DFT results

| formula | symmetry | case | method | remark | calculated band gap [eV] | experiment |
|---|---|---|---|---|---|---|
| CuAlSe2 | P63/mmc, hexagonal | - | DSH | - | 2.2 | CuAlSe2 (chalcopyrite, I-42d): band gap = 2.67 eV |
| SrSnSSe | P4/mmm, tetragonal | - | MS2 | doubtful: the gap is so narrow that the bands may be crossed or inverted | 0.0 | - |
| Sn3Ge | C2/m | - | HSE06 | - | 0.0 | - |
| Pt4GaGe | P4/mmm | - | r2SCAN | - | 0.0 | - |
| MgScNO | P4/mmm, tetragonal | under uniaxial strain of +2.4% in the [001] direction, other dimensions fixed | HSE06 | - | 2.0 | - |
| NaLiZnTe2 | P3m1, trigonal | - | r2SCAN | - | 1.4 | - |
| BaLaZn3In | P3m1 | - | HSE06 | - | 0.0 | - |
| Pb3SnSe4 | Cmmm, orthorhombic | lattice fixed to that of Ca3SnSe4 | M05-2X | doubtful: the run may have ended in a false, metastable or unconverged electronic or spin state | 0.6 | - |
| Zn6S2TeSe3 | P1, triclinic | -1.5% axial strain in the [001] direction | HSE06 | - | 2.5 | - |
| AgTaCl6 | R-3, rhombohedral | pressurized to 0.5 GPa | HISS | - | 3.8 | - |
| KAgZn3O4 | Cm | - | MN12-SX | - | 1.7 | - |
| MgCd2S2Te | P3m1, trigonal | pressurized to 6 GPa | evGW@r²SCAN | - | 1.4 | - |